First-principles data

Calculations on an Au_{Cu} center in CaCu₂O₃ (Pmmn) (1 out of 16) with r2SCAN+D3(BJ)+SOC (remark: doubtful: the cells may differ in a second way, such as a distortion that only some of them made, so their differences needn't come from the stated change) yield a density of states within about 0.4 eV of the Fermi level of 0.254 states/eV per atom. Calculations on Si4GeSn3 (P3m1) with DFT-PBEsol yield a density of states within about 0.4 eV of the Fermi level of 0.110 states/eV per atom. Calculations on a Pt_{Ir} (q = 0) center in BaIrPtGa₂ (P4/nmm) (30-atom host supercell) with DFT-r2SCAN yield a density of states within about 0.4 eV of the Fermi level of 0.420 states/eV per atom. Calculations on Br substituting for Se in La3Se4 (I-43d) (1 in 16) with DFT-PBEsol yield a density of states within about 0.4 eV of the Fermi level of 0.685 states/eV per atom. With DFT-PBEsol, we obtain for a Li_{Ag} center (site 2 of 2) in Co₂AgCu₂ (P3m1) (25% Li-doped) a density of states within about 0.4 eV of the Fermi level of 0.725 states/eV per atom, a spin polarisation near the Fermi level of -49.15 %, a net spin moment of the cell of 12.65 μB and a largest spin moment on one atom of 1.645 μB. Calculations on CaRhZn₂ (Cmcm) with DFT-PBEsol yield a density of states within about 0.4 eV of the Fermi level of 0.436 states/eV per atom. With DFT-HSE06, we obtain for a Va_{N} (q = 0) center in ScCoBN (P4/nmm) (32-atom host supercell) a density of states within about 0.4 eV of the Fermi level of 0.204 states/eV per atom. With DFT-PBEsol, we obtain for a Va_{Pd} (q = 0) center in Pd₄Ni₅ (I4/mmm) (27-atom host supercell) a density of states within about 0.4 eV of the Fermi level of 1.477 states/eV per atom, a spin polarisation near the Fermi level of -60.54 %, a net spin moment of the cell of 15.08 μB and a largest spin moment on one atom of 0.852 μB.